{"compound": "Hf2Si (hafnium silicide)", "space_group": "P-62m", "method": "HSE06", "DOS within ~0.2 eV of E_F [states/eV per atom]": 0.291}
{"compound": "intermetallic IrZnGa", "space_group": "P-62m", "method": "r²SCAN", "DOS within ~0.2 eV of E_F [states/eV per atom]": 0.344}
{"compound": "intermetallic Ca5Zn4Ga", "space_group": "P4/mmm", "method": "r²SCAN+SOC", "DOS within ~0.2 eV of E_F [states/eV per atom]": 0.593}
{"compound": "Ti3Fe2Ga", "space_group": "P4/mmm", "system": "(101) surface, 8.3 Å film", "method": "LDA", "DOS within ~0.2 eV of E_F [states/eV per atom]": 0.855}
{"compound": "MnAlTe4 (manganese aluminum telluride)", "space_group": "P2/m", "method": "rev-vdW-DF2+SOC", "DOS within ~0.2 eV of E_F [states/eV per atom]": 0.503, "max. atomic spin moment m_s [μB]": 3.041, "maximum absolute m_orb over all atomic sites [μB]": 0.087}
{"compound": "(11-20)-oriented intermetallic SrCaRhGa surface", "space_group": "R3m", "system": "10.6 Å thick film", "method": "rMS-RPBEl", "DOS within ~0.2 eV of E_F [states/eV per atom]": 0.679}
{"compound": "(11-20)-oriented Ge2Te3 surface", "space_group": "R-3m", "system": "10.1 Å thick film", "method": "LDA", "DOS within ~0.2 eV of E_F [states/eV per atom]": 0.447}
{"compound": "(10-10)-oriented intermetallic FeGa2Al6 surface", "space_group": "P-62m", "system": "12.1 Å thick film", "method": "MS-B86bl", "DOS within ~0.2 eV of E_F [states/eV per atom]": 0.327, "spin polarization around the Fermi energy [%]": 1.54, "max. atomic spin moment m_s [μB]": 1.040}